MnCu2TeO6 [R3] (-0.75% biaxial strain in the (0001) plane) was studied in GGA-PBEsol, where its electronic density of states near the Fermi level (within about 0.2 eV) equals 0.629 states/eV per atom, its spin polarization near EF equals 31.83 %, its highest spin magnetic moment among all atomic sites equals 2.802 Bohr magnetons, its energy difference ΔE with respect to the unstrained lattice equals 2.173 meV per atom and its average of the two in-plane principal stresses (tension taken as positive) equals -1.293 GPa.